Ca2AuGe2 (C2/m)
functional: r²SCAN
resistivity times mean free path along worst axis: 61.9 ×10⁻¹⁶ Ω m²

Nb2NiRh (I4/mmm)
functional: r²SCAN
resistivity times mean free path along worst axis: 7.54 ×10⁻¹⁶ Ω m²

Pd2SnGe (Pmn21)
functional: r²SCAN
resistivity times mean free path along worst axis: 21.2 ×10⁻¹⁶ Ω m²

Cu2Au4ZnIn (R-3m)
functional: r²SCAN
resistivity times mean free path along worst axis: 11.8 ×10⁻¹⁶ Ω m²

WNi6Pt5 (Immm)
functional: r²SCAN
resistivity times mean free path along worst axis: 14.1 ×10⁻¹⁶ Ω m²
spin polarisation of current: 0.0 %

Y2PdSn (P21/m)
functional: r²SCAN
resistivity times mean free path along worst axis: 133 ×10⁻¹⁶ Ω m²

TiIr2Pt (P4/mmm)
functional: r²SCAN
resistivity times mean free path along worst axis: 14.4 ×10⁻¹⁶ Ω m²

Nb3V2Ge3 (P63/mcm)
functional: r²SCAN
resistivity times mean free path along worst axis: 31.8 ×10⁻¹⁶ Ω m²
spin polarisation of current: 2 %

GdIrBN (P4/nmm)
functional: r²SCAN
resistivity times mean free path along worst axis: 95.0 ×10⁻¹⁶ Ω m²

SrY3Se4 (Cmmm)
functional: r2SCAN+rVV10
resistivity times mean free path along worst axis: 17.6 ×10⁻¹⁶ Ω m²

Sc6GeS5 (C2/m)
functional: r²SCAN
resistivity times mean free path along worst axis: 14.2 ×10⁻¹⁶ Ω m²

Y2Sc (C2/m)
functional: r²SCAN
resistivity times mean free path along worst axis: 72.0 ×10⁻¹⁶ Ω m²

Rb2HgBr (Cmcm)
functional: r2SCAN+rVV10
resistivity times mean free path along worst axis: 391 ×10⁻¹⁶ Ω m²

BiPtTe (Pmn21)
functional: r2SCAN+rVV10
resistivity times mean free path along worst axis: 18.0 ×10⁻¹⁶ Ω m²

Zr2Ni3CuIn2 (P3m1)
functional: r²SCAN
resistivity times mean free path along worst axis: 29.3 ×10⁻¹⁶ Ω m²

Y3PtSi3 (C2/m)
functional: r²SCAN
resistivity times mean free path along worst axis: 33.1 ×10⁻¹⁶ Ω m²

Ir4Sn3Ge (Pm)
functional: r²SCAN
resistivity times mean free path along worst axis: 21.2 ×10⁻¹⁶ Ω m²

Sc6SeS5 (C2/m)
functional: r²SCAN
resistivity times mean free path along worst axis: 21.8 ×10⁻¹⁶ Ω m²

Ba2FePtO6 (R-3m)
functional: r2SCAN+U
resistivity times mean free path along worst axis: 195 ×10⁻¹⁶ Ω m²
spin polarisation of current: -100 %

Mg6Ag10Zn (P-31m)
functional: r²SCAN
resistivity times mean free path along worst axis: 11.7 ×10⁻¹⁶ Ω m²

Sc2Co3Ir (R-3m)
functional: r²SCAN
resistivity times mean free path along worst axis: 14.0 ×10⁻¹⁶ Ω m²
spin polarisation of current: 13 %

Sr2AgGa3Sn4 (P-4m2)
functional: r²SCAN
resistivity times mean free path along worst axis: 110 ×10⁻¹⁶ Ω m²

Sr4Au2N (I4/mmm)
functional: r²SCAN
resistivity times mean free path along worst axis: 35.6 ×10⁻¹⁶ Ω m²

Ca5Al5Bi (P-6m2)
functional: r²SCAN
resistivity times mean free path along worst axis: 257 ×10⁻¹⁶ Ω m²